With SCAN0, we obtain for rhombohedral Sc3Al2N5 (R-3m) (ε_biax = +1% in the (0001) plane) a computed E_g (direct) of 3.887 eV.
Calculations on Cu3N (Pm-3m) (+2.25% biaxial strain in the (001) plane) with PBEsol+U yield a frequency of the lowest Γ-point optical mode (negative values denote imaginary frequencies) of 90.31 cm^-1.
With rev-vdW-DF2, we obtain for tetragonal Hf2CrIn (P4/mmm) (uniaxial [100] strain of +0.8%) a volume per atom of 19 Å³/atom.
In the lab, unstrained MoGe2 (phase not stated) shows a band gap of 0 eV (metallic, no gap). Calculations on β-molybdenum digermanide (I4/mmm) (uniaxial [001] strain of -1.6%) with r²SCAN+D3(BJ) yield a computed energy band gap of 0.0 eV.
With WC, we obtain for cubic perovskite BaNbO3 (Pm-3m) (at 5 GPa) a DOS near E_F (about ±0.2 eV) of 0.233 states/eV per atom.
With MACE-MPA-0 (machine-learned potential), we obtain for monoclinic CaNb2O6 (calcium metaniobate) (C2/m) (ε_biax = +0.5% in the (001) plane) an E_strained − E_unstrained of 0.440 meV/atom and a mean in-plane stress (negative in compression) of 0.978 GPa.
With MS-B86bl, we obtain for tetragonal Mg2CoPtCu4 (I4/mmm) (remark: not the ground state) a DOS near E_F (about ±0.2 eV) of 0.333 states/eV per atom, a spin polarization P close to the Fermi level of -19.66 % and a maximum spin magnetic moment on a single atom of 1.703 μ_B.
With PBEsol, we obtain for orthorhombic BaYCuSe3 (Cmcm) (remark: without LO-TO splitting) a maximum zone-center phonon frequency (no LO-TO splitting) of 207 cm^-1.